First-principles data

RPBE run on Mg at the (11-21)[1-100] symmetric tilt grain boundary in hcp Ru, 1.19 solute atoms per nm² (remark: the same calculation in r2SCAN missed its lab check) finished: ΔE_seg of the lowest-energy segregation site vs. the most stable bulk Ru site (negative = favourable) = -0.56 eV